Computed values

HSE06 ΔSCF on r2SCAN+rVV10 geometries predicts that a C atom (in C9H17N2O3Zr; bonded to H, 2 C and Zr; one of 5 alike) of the adsorbed product of the step O-Zr(C5H5)(NMe2)2* + O3 → O-Zr(C5H5)(NMe2)(NMeCH2-OOOH)* (earlier: ZrCp(NMe2)3 binds at O-H and loses NMe2 as HNMe2) on α-cristobalite SiO2 (101) with silanol number α_OH = 4.9 nm⁻² (single silanols) (surface coverage 0.61 nm⁻²) (remark: not checked against measurements; the product may have lower forms) has a C 1s ΔBE relative to C bonded to H, 2 C and Zr in gaseous CpZr(NMe2)3 of 0.36 eV.
r2SCAN ΔSCF on r2SCAN+rVV10 geometries predicts that a C atom (bonded to H and 2 C, and to Ta of the surface; C-C 1.36 to 1.47 Å, C-surface Ta 2.85 Å; one of 2 alike) of intact adsorbed MgCp2 on bare cubic TaN(100), distorted (coverage 0.65 per nm²) (remark: not checked against measurements; the thin slab distorts; the surface is metastable, as it has a lower form; partly dissociated, with a bond stretched by over 18%; the slab is probably too thin, so it may be 0.4 eV off) has a core-level C 1s binding-energy shift (relative to C bonded to H, 2 C and Mg in gaseous MgCp2, after adding the adsorbate-free surface's work function) of -2.12 eV, an initial-state part of the C 1s shift (relative to C bonded to H, 2 C and Mg in gaseous MgCp2, after adding the adsorbate-free surface's work function) of 0.52 eV and a final-state (screening) part of the C 1s shift (relative to C bonded to H, 2 C and Mg in gaseous MgCp2, after adding the adsorbate-free surface's work function) of -2.64 eV.
r2SCAN ΔSCF on r2SCAN+rVV10 geometries predicts that a C atom (in C10H14IrO4; bonded to H and 2 C; one of 2 alike) of the adsorbed product of the step O-H* + Ir(acac)3 → O-Ir(acac)2* + Hacac on hydroxylated (-111) surface of monoclinic HfO2 with 2.3 terminal and 2.3 bridging OH groups per nm² (surface coverage 0.76 nm⁻²) (remark: not checked against measurements; the product may have lower forms) has a core-level C 1s binding-energy shift (relative to C bonded to H and 2 C in gaseous Ir(acac)3) of 0.13 eV, an initial-state part of the C 1s shift (relative to C bonded to H and 2 C in gaseous Ir(acac)3) of 0.94 eV and a final-state (screening) part of the C 1s shift (relative to C bonded to H and 2 C in gaseous Ir(acac)3) of -0.81 eV.
r2SCAN ΔSCF on r2SCAN+rVV10 geometries predicts that a C atom (in C12H10Co2O6; bonded to H, C and 2 Co) of reacted dicobalt hexacarbonyl tert-butylacetylene (rearranged) on bare Al(111) (coverage 0.91 per nm²) (remark: not checked against measurements; other products may be lower; a charge-transfer final state, so the main line may lie higher) has a core-level C 1s binding-energy shift (relative to C bonded to H, C and 2 Co in gaseous CCTBA, after adding the adsorbate-free surface's work function) of -2.08 eV and a final-state (screening) part of the C 1s shift (relative to C bonded to H, C and 2 Co in gaseous CCTBA, after adding the adsorbate-free surface's work function) of -1.85 eV.
PBEsol ΔSCF on r2SCAN+rVV10 geometries gives a C atom (in C4H12NSi; bonded to 2 H, N and C; one of 2 alike) of reacted SiH2(NEt2)2 (split into C4H12NSi (on Si) and C4H10N (on Si)) on bare Si(100), with buckled dimers (p(2×2)) (coverage 0.42 per nm²) (remark: not checked against measurements; other products may be lower) a C 1s CLS relative to the free SiH2(NEt2)2 molecule, C bound to 2 H, N and C of -0.11 eV.
RPBE ΔSCF on r2SCAN+rVV10 geometries gives a C atom (bonded to 3 H and N; one of 8 alike) of intact adsorbed Ti(NMe2)4 on Ru(0001), with a quarter layer of O in hcp hollows (2×2) (coverage 0.99 per nm²) (remark: not checked against measurements) a core-level C 1s binding-energy shift (relative to C bonded to 3 H and N in gaseous Ti(NMe2)4, a mean over 8 such atoms, after adding the adsorbate-free surface's work function) of -0.54 eV.
HSE06 ΔSCF gives a C atom (bonded to 4 Si at 1.83 to 2.18 Å; 3.1 Å from the defect's centre; 1.3 Å into the 4H-SiC from the interface at the Si face (0001) of 4H-SiC) at a C vacancy (charge -2; 3.8 Å into the 4H-SiC from the interface at the Si face (0001) of 4H-SiC) in a stack of SiO2/4H-SiC stack with (0001) and (000-1) interfaces (remark: atoms' shifts narrowly missed their lab check; one small model of the interface) a C 1s BE shift vs. the same atom without the defect of -1.50 eV.
r2SCAN ΔSCF on r2SCAN+rVV10 geometries gives a C atom (bonded to H and 2 C, and to Ti of the surface; one of 2 alike) of intact adsorbed MgCp2 on clean anatase TiO2(101) (surface coverage 0.86 nm⁻²) (remark: not checked against measurements; partly dissociated, with a bond stretched by over 18%) a C 1s binding energy shift relative to C bonded to H, 2 C and Mg in gas-phase MgCp2 of -1.33 eV, an initial-state contribution to the C 1s core-level shift relative to C bonded to H, 2 C and Mg in gaseous MgCp2 of 0.22 eV and a final-state effect on the C 1s BE shift, referenced to C bonded to H, 2 C and Mg in the gas-phase MgCp2 molecule of -1.55 eV.